Calculated properties

[PBE+D3(BJ)] hexagonal NbWS2Se2 (P-6m2), neutral tungsten-on-niobium antisite defect, 24-atom supercell, referenced to the pure elements: formation energy = 0.68 eV
[r2SCAN] WMo2 (Fmmm), (010) surface, 4.4 Å film: density of states within about 0.2 eV of the Fermi level = 0.932 states/eV per atom
[PBEsol] MgCdZnTe3 (P63mc): lattice constant a = 4.465 Å, lattice constant c = 22.12 Å
[revPBE] tetragonal Fe2CoNi (P4/mmm), (110)-oriented surface, slab thickness = 4.1 Å: work function = 4.42 eV
[PBEsol] monoclinic Mg5ZnO6 (C2/m), (100)-oriented surface, slab thickness = 19.0 Å: calculated band gap = 3.16 eV
[mBJ] ScGaAl2N4 (Pmm2), Cd substituting for Al (site 3 of 4), 25% Cd (remark: doubtful): net spin moment of the cell = 0.419 μB, largest spin moment on one atom = 0.114 μB
[PBE] orthorhombic Al4P3As (Amm2), neutral aluminum-on-arsenic antisite defect, -1% biaxial strain in the (001) plane, 32-atom supercell: mean outward shift of the defect site's first shell of neighbours = 0.088 Å, largest shift of a host atom = 0.280 Å
[HSEsol] trigonal ZrAsBr (P3m1), 2D slab, thickness of 2 layers: calculated smallest direct gap = 1.617 eV
[PBEsol] triclinic KNaLi6Pb2O8 (P1): elastic Debye temperature = 361.4 K
[PBE0@PBE] monoclinic Sn2PtS2Se4 (Cm), 2D slab, thickness of 2 layers: calculated band gap = 2.02 eV
[vdW-DF-cx] TaNbC2 (R-3m), (10-10) surface, 3.7 Å film: work function = 3.66 eV
[r2SCAN] monoclinic In2GaAl2P5 (Cm), silicon on the phosphorus site (site 3 of 5), sublattice concentration 1/15: lattice constant a = 6.916 Å, lattice constant b = 3.995 Å, lattice constant c = 16.49 Å, mean distance from the doped site to its 4 nearest neighbours = 2.422 Å, change in volume per atom = 0.592 %